Simulation summary

Si(100)-(2×1):F with one F per dimer Si atom, one impact of a neutral 15 eV Ar atom, incident along the normal, on a line that passes 1.31 Å from Si 2.5 Å below the top and 0.63 Å from Si 3.9 Å below the top, slab at 0 K, depths below the host's highest atom, negative above it by r2SCAN molecular dynamics (remark: one trajectory, not a mean) -> projectile KE after 1.3 fs 15.02 eV, projectile KE after 8.9 fs 14.95 eV, projectile KE after 16.6 fs 14.57 eV, projectile KE after 24.4 fs 13.81 eV, projectile KE after 32.5 fs 13.47 eV, projectile KE after 40.5 fs 13.29 eV
clean W(100) surface, one impact of a neutral 15 eV He atom, incident at 90° to the surface plane, undeflected path 1.41 Å from one W and 1.74 Å from a second, both in the topmost layer, target temperature 0 K, depth increasing inward from the highest host atom by r2SCAN molecular dynamics (remark: one trajectory, not a mean) -> projectile KE after 0.5 fs 14.94 eV, projectile KE after 2.9 fs 14.81 eV, projectile KE after 5.4 fs 14.44 eV, projectile KE after 7.8 fs 13.54 eV, projectile KE after 10.5 fs 11.01 eV, projectile KE after 13.5 fs 8.51 eV